First-principles data

formula & case & functional & remark & segregation energy with respect to the interstitial solute in bulk Si (negative if bound) [eV] \\
\hline
interstitial O at the Σ5 (310)[001] symmetric tilt grain boundary in diamond-cubic Si & most stable interstitial site, charge 0, one solute atom per 0.94 nm² & r²SCAN & not checked against measurements & -0.58 \\